Calculated properties

At the MEAM (force field) level, Cu3Pt (Pm-3m) shows a mixing enthalpy (reference states: Pt and Cu, both in space group Fm-3m) of -111.4 meV/atom.